polar orthorhombic (Pca21) ZrO$_2$ with Sb on 6.25% of the cation sites and compensating vacancies on 1.56% of the O sites, no applied stress, one SQS realization with cell contents Zr$_{30}$Sb$_2$O$_{63}$ by r²SCAN+rVV10 => effective coordination number of Sb 4.9, mean bond length of antimony atoms 2.164 Å, effective coordination number of Zr 6.6, mean bond length of zirconium atoms 2.144 Å, effective coordination number of O 3.4, mean bond length of oxygen atoms 2.144 Å
unsupported 6-cation-layer HfO$_2$ (100) slab cleaved from the centrosymmetric orthorhombic Pbcn phase, indexed with a = 4.9 Å, b = 5.7 Å, c = 5.2 Å, no adsorbates by HSE06 on r²SCAN+rVV10 geometries (remark: this method missed its lab check; the k-mesh can miss a band edge) => bulk-referenced ionization potential (average of the two surfaces) 8.87 eV
one Ru adatom on free-standing monolayer 1H-MoS$_2$ with a 21.8° pentagon-heptagon tilt boundary containing Mo-Mo bonds, saddle-point geometry for through-sheet diffusion by r²SCAN+rVV10 (remark: the spin state depends on the k-mesh) => Ru magnetic moment (Hirshfeld) 0.15 μ_B, net spin moment 2 μ_B
(0001)-oriented α-Al$_2$O$_3$ with a hydroxylated surface, 15.3 bridge-bonded OH per nm², reaction O-H* + W(NtBu)2(NMe2)2 → O-W(NtBu)2(NMe2)* + HNMe2 (first ligand exchange), surface cell area 1.37 nm² by r²SCAN+rVV10 (remark: not checked against measurements; other bonds change too) => reaction energy ΔE, separated reactants → separated products -1.47 eV, energy of reaction from isolated reactants to adsorbed products, before any product desorbs -0.72 eV
zinc-blende InP (F-43m), interstitial Ta by r²SCAN+rVV10 (remark: this charge state isn't settled) => Ta–P nearest-neighbour bond length for charge +5 2.41 Å, Ta–P nearest-neighbour bond length for charge +4 2.40 Å, Ta–P nearest-neighbour bond length for charge +2 2.38 Å, Ta–P nearest-neighbour bond length for charge +1 2.36 Å
one indium atom incorporated on the aluminum sublattice of Al$_3$Sc at 2.5 Å below the Al/Sc-terminated (111) face by rev-vdW-DF2 => height h of In above the top atoms of the bare surface -2.45 Å, In displacement from the ideal lattice site 0.06 Å, shortest In–Sc distance 2.89 Å, shortest In–Al distance 2.90 Å, Bader effective charge of In -0.90 e, largest atomic displacement in the host lattice 0.14 Å
OH-covered a-SiO$_2$ with 4.1 OH nm⁻², reaction O-H* + O-Si(nPr)(OMe)2* → (O)2Si(nPr)(OMe)* + MeOH (later ligand exchange; following O-H* + Si(nPr)(OMe)3 → O-Si(nPr)(OMe)2* + MeOH; the grafted Si is bonded to one O of the surface), surface cell area 1.45 nm² by ωB97M-V//r²SCAN+rVV10 with a CCSD(T) cluster correction (remark: not checked against measurements; one patch of a glass that a learned potential made) => energy of reaction to the separated products 0.67 eV, pre-desorption reaction energy (to adsorbed products) 0.34 eV, energy of desorption of the gaseous product 0.34 eV
a-InGaZnO$_4$ model prepared by cooling at 270 K/ps, O atom (bonded to 2 In and 1 Ga; 3.80 Å from the defect) at an O vacancy (charge 0; the missing O was bonded to 2 In and 1 Ga; nearest metals In at 1.7 Å, In at 1.8 Å, Ga at 2.4 Å, Ga at 3.5 Å and In at 3.7 Å) by HSE06 on r²SCAN geometries (remark: such values missed their lab check; a learned potential made the glass; includes a lasting rearrangement of the glass; the sign means little, as η is near 1) => C_Q(¹⁷O) 5.31 MHz
Ga (Cmce), r2SCAN structure, axes a < c < b by LAK => ballistic conductance per unit area across the (111) plane 0.397 ×10¹⁵ S/m²
otherwise H-covered 4H-SiC(000-1) with bilayer steps, reaction H2O(g) → OH* + H* (dissociative adsorption; OH goes to the Si atom and H to the C atom) at an atom of a step's edge and a top atom bonded to it (bare Si and bare C), 2.62 nm² cell by HSE06-D3(BJ)//r²SCAN+rVV10 (remark: r2SCAN+rVV10 missed its lab check on barriers) => ΔE‡ (from the adsorbed state) 0.15 eV, E$_{TS}$ − E(separated reactants) -0.83 eV, activation energy for the back reaction 2.99 eV
clean Si(100)-p(2×2) with buckled dimers, surface Si atom (bonded to 3 Si, and to O of the adsorbate; 0.5 Å below the adsorbate-free surface's top heavy atom) beside intact adsorbed W(CO)6, at a coverage of 0.85/nm² by r²SCAN+rVV10 (remark: at best metastable, as a reacted form is lower) => minimum Si–Si bond length 2.33 Å, maximum bond distance r$_{max}$(Si–Si) 2.35 Å, Si–O bond length to the adsorbate 1.83 Å
bare NiAl (110) substrate, surface Al atom (bonded to 6 Ni and 2 Al, and to Cl of the adsorbate; 0.2 Å above the adsorbate-free surface's top heavy atom; one of 2 alike) beside intact adsorbed AlMeCl2, at a coverage of 1.08/nm² by RPBE ΔSCF on r²SCAN+rVV10 geometries (remark: its lab check passed, but had no case like this) => binding energy offset of the aluminum 2p3/2 photoemission peak from the substrate's own peak 0.45 eV
amorphous multicomponent oxide with In, Ga and Zn cations in a mole ratio of 1:4:1, Ga atom (bonded to 4 O; to 5 O without the defect; 2.12 Å from the defect) at an O vacancy holding one H (charge +1; as H on metal; the missing O was bonded to 3 Ga; nearest metals Ga at 1.8 Å, Ga at 2.0 Å, Ga at 2.1 Å, Ga at 2.8 Å and Ga at 3.4 Å) by HSE06 on r²SCAN geometries (remark: such values missed their lab check; a learned potential made the glass) => nuclear quadrupole coupling constant C_Q of ⁷¹Ga -21.4 MHz
the gas-phase addition CrO2Cl2 + HCl → CrO(OH)Cl3 by ωB97X-D3(BJ) => Hirshfeld charge on Cr in the product 0.66 e
Sr-doped tetragonal (P42/nmc) ZrO$_2$ with Sr on 6.25% of cation sites and compensating vacancies on 3.12% of O sites, no applied stress, one SQS realization with cell contents Zr$_{30}$Sr$_2$O$_{62}$ by HSE06 on r²SCAN+rVV10 geometries (remark: the same calculation in r2SCAN+rVV10 missed its lab check) => total energy relative to the ferroelectric orthorhombic phase (Pca21) -8.4 meV per formula unit
fcc Cu(001) / Al-terminated CsCl-type NiAl(001) junction, stack order bottom → top, 5:4 coincidence-lattice match, strained by at most 0.7%, twist angle 27° between consecutive crystals' close-packed rows by DFT-r2SCAN (remark: an idealized interface) => Bader charge per area on the lower Cu (positive = electron loss) -6.2 e/nm², net Bader charge per area of the upper NiAl 6.2 e/nm²
gas-phase DEA reaction GeF$_2$ + e⁻ → GeF⁻ + F by B2GP-PLYP-D3(BJ)//ωB97X-D3(BJ) (remark: not checked against measurements) => thermodynamic energy threshold E$_{thr}$ at 0 K 4.70 eV
InAl7N8 (Cm), interstitial C, an ordered alloy by r²SCAN with HSE06 band edges (remark: a lower state may be missing) => no-phonon line energy for electron trapping by the defect in charge state +2 2.61 eV, relaxation energy for electron capture in charge state +2 1.44 eV, mean phonon energy E$_{ph}$ for capture of an electron by the +2 charge state 104 meV, classical barrier for nonradiative electron capture in the +2 charge state 0.24 eV, spectral width of the emission at T = 300 K (e⁻ capture, initial q = +2) 0.93 eV
gas-phase dissociative ionization e⁻ + GeMe2(NH2) → GeMe(NH2)⁺ + CH3 + 2 e⁻ by ωB97M-V//ωB97X-D3(BJ) (remark: not checked against measurements) => thermodynamic energy threshold E$_{thr}$ at 0 K 9.60 eV
wurtzite OZn (P6$_3$mc, No. 186), manganese substituting for zinc by DFT-HSE06 (remark: less sure for a partly filled d or f shell; a charge may not be stable; the host's gap may be too narrow; this method missed its lab check) => charge-state transition level (2+/+) referenced to the VBM 0.19 eV, charge-state transition level (2+/+) under the CBM 2.35 eV
CH3N(CH2)CHCH(CH3)O adsorbed on Si-terminated NiSi2(111) by RPBE//rev-vdW-DF2 (remark: the same calculation in rev-vdW-DF2 missed its lab check) => reaction energy of formation from gaseous CH$_4$, NH$_3$, H$_2$O and H$_2$ 5.89 eV
Ru substituting for Rh at the Σ5 (310)[001] symmetric tilt grain boundary in RhAl with the CsCl structure, most energetically favourable site, 1 impurity atom per 0.84 nm² by DFT-r2SCAN => shortest Ru-Al distance from the solute 2.48 Å, shortest Ru-Rh distance from the solute 2.94 Å, Voronoi volume of the Ru solute 13.1 Å³
N DB with two Si back bonds near the Si$_2$N$_2$O/(001) Si interface, 4.6 Å into the amorphous Si2N2O from interface 1, total charge 0, reaction: N• + H2 → N-H + H by LC-ωPBE + transition-state theory with a kT/h prefactor (remark: one path at one site in one model; not checked against measurements) => log10(k$_{reverse}$ [s⁻¹]) at 125 °C, incl. ZPE 4.7, log10(k$_{reverse}$ [s⁻¹]) at 400 °C, incl. ZPE 8.3
threefold-coordinated N with a dangling bond (bonded to two Al and one Ga) near Si$_3$N$_4$/Al$_{0.25}$Ga$_{0.75}$N interfaces on polar Al$_{0.25}$Ga$_{0.75}$N faces, Si$_3$N$_4$/Al$_{0.25}$Ga$_{0.75}$N interface 2, nitrogen-polar (000$\bar{1}$) orientation of the Al$_{0.25}$Ga$_{0.75}$N, 1.0 Å into the Al$_{0.25}$Ga$_{0.75}$N by DFT-HSE06 (remark: one site in one model) => net spin moment of the cell at charge -1 0.00 μ_B, length of the shortest bond formed by the N atom, with Al, charge state -1 1.801 Å, q$_{IAO}$(N), charge state -1 -1.07 e
Ge-O bond breaking by HCl(aq) in a cluster model of germanium (GeH(GeH$_3$)$_2$-OH), explicit solvation by 3 extra waters, 1 molar etchant in preassociated form, associative channel by ωB97M-V/C-PCM//B3LYP-D4 (remark: this method missed its lab check) => effective activation Gibbs energy at 25 °C (maximum rise above the lowest preceding minimum, reactants included) 18.9 kJ/mol, per-bond log10 TST rate (rate in s⁻¹) for 1 M preassociated etchant at T = 25 °C 9.5
amorphous multicomponent oxide with In, Ga and Zn cations in a mole ratio of 3:1:1, In atom (neighbours O at 2.06, 2.13, 2.16, 2.19 and 2.22 Å; nearest metal In at 3.22 Å; 2.58 Å from the defect) at an O vacancy holding one H (charge 0; as H on metal; the missing O was bonded to 4 In; nearest metals In at 2.1 Å, In at 2.1 Å, In at 2.6 Å, In at 2.6 Å and In at 2.9 Å) by LAK on r²SCAN geometries (remark: not checked against measurements; a learned potential made the glass; it may ionize in a larger cell; the isotropic part lacks core polarization; this form is never the stable one in HSE06) => ¹¹⁵In Fermi contact hyperfine coupling 213 MHz, principal ¹¹⁵In hyperfine coupling constant of least magnitude 198 MHz, ¹¹⁵In A-tensor principal value (middle by absolute value) 199 MHz, ¹¹⁵In HFCC (largest-magnitude principal component) 241 MHz
ordered Hf$_{0.5}$Zr$_{0.5}$O$_2$ (Pc, No. 7), oxygen monovacancy, 2Hf+1Zr-coordinated O site (mean 2.11 Å), net spin polarization 0 μB in the +2 charge state and 1 μB in the +1 charge state by HISS (remark: such values missed their lab check) => vertical transition energy for radiative electron capture, initial charge state +2 0.84 eV, vertical defect-to-conduction-band transition energy, initial charge +1 3.38 eV
amorphous In-Ga-Zn oxide (In:Ga:Zn = 1:3:6), Zn atom (bonded to 4 O; 3.46 Å from the defect) at an O vacancy holding one H (charge -1; as H on metal; the missing O was bonded to 1 In, 1 Ga and 2 Zn; nearest metals Ga at 1.9 Å, Zn at 2.0 Å, Zn at 2.3 Å, In at 2.9 Å and Zn at 3.5 Å) by DFT-r2SCAN (remark: such values missed their lab check; a learned potential made the glass; it may ionize in a larger cell; metals trap two of the electrons, and in HSE06 such forms are almost never as stable as charge +1) => C_Q (e²qQ/h) of ⁶⁷Zn 19.7 MHz, η (EFG) 0.26
dissociation of adsorbed RuCl(CO)$_2$ into adsorbed RuCl(CO) and CO on the Al-terminated RuAl(100) surface by harmonic transition-state theory on r²SCAN+rVV10//rev-vdW-DF2 (remark: the same calculation in rev-vdW-DF2 missed its lab check on barriers) => log10 of the rate constant of the forward reaction in s⁻¹ at 200 °C -5.9, log10 of the rate constant of the forward reaction in s⁻¹ at 300 °C -2.8, log10 of the rate constant of the forward reaction in s⁻¹ at 400 °C -0.6, log10 of the backward rate constant in site⁻¹ s⁻¹ at 300 °C and unit coverages 8.1
monoclinic (P21/c) HfO2 with La on 3.12% of the cation sites, Al on 3.12% of the cation sites and compensating vacancies on 1.56% of the O sites, stress-free, one quasi-random Hf30LaAlO63 cell by r²SCAN+rVV10 => monoclinic β angle 98.8 °, cell volume per cation 34.36 Å³
amorphous In-Ga-Zn oxide (In:Ga:Zn = 2:3:1), O atom (bonded to 3 Ga at 1.84 to 1.95 Å), defect-free, quenched sample 2 by r²SCAN with semicore states (remark: such values missed their lab check; a learned potential made the glass) => C_Q(¹⁷O) 6.10 MHz
intralayer Se interstitial in freestanding monolayer 2H-WSe$_2$ under 2% biaxial compressive strain by rev-vdW-DF2 (remark: the same atoms are lower as another defect; such values missed their lab check) => charge-state transition level (2+/+) referenced to the VBM -0.37 eV, charge-state transition level (2+/+) under the CBM 1.91 eV, charge-state transition energy E(+2/+1) on the absolute vacuum scale -5.60 eV, charge-state transition level (+/0) referenced to the VBM 0.47 eV, donor ionization energy (+/0) 1.08 eV, charge-state transition energy E(+1/0) on the absolute vacuum scale -4.77 eV